compound	symmetry	functional	result
In3CuSi2	P-1, #2	r²SCAN	E_f 0.0 eV per atom
PdSiS3	Cmmm, #65	HSE06 with spin-orbit coupling	theoretical bandgap 2.2 eV